Crystal & Case & Theory & Remark & log10 of the ratio of the uptake rate on Cu(100) to that on SiO2 at 250 °C & log10 of the ratio of the uptake rate on Cu(100) to that on SiO2 at 400 °C & log10 of the ratio of the uptake rate on Cu(100) to that on SiO2 at 550 °C \\
\hline
bare Cu(100) versus amorphous SiO2 with 4.1 OH per nm² & initial uptake of MoOCl4 with no inhibitor, precursor at 10 Pa & transition-state theory on rev-vdW-DF2//r2SCAN+rVV10 (no better than guessing on published processes) & this method missed its lab check on sticking probabilities; first steps on ideal surfaces, not a film's selectivity; one patch of a glass that a learned potential made; the slab has a lower form; this approach missed its lab check on selectivity; uptake on Cu(100) may be too high & 2.3 & 2.9 & 2.9 \\